Calculated properties

Compound & Symmetry & System & Functional & Remark & Result \\
\hline
Co1 Fe2 & P-3m1 & under biaxial strain of -3% in the (0001) plane & r2SCAN+rVV10 & - & net magnetic moment μ 2.38 μB per atom \\
Al5 As3 Bi2 & R3m & - & WC & doubtful: it includes the strain energy of another functional's geometry & ΔH_f -0.18 eV per atom \\
Ag2 Ge1 Pb1 Sr1 & Imm2 & - & DFT (PBEsol) & - & Debye temperature from elastic constants 207.0 K \\
As2 Cd1 Hg1 P2 Sr4 & Pm & - & DFT (PBEsol) & without LO-TO splitting & top zone-centre optical mode 325 cm-1 \\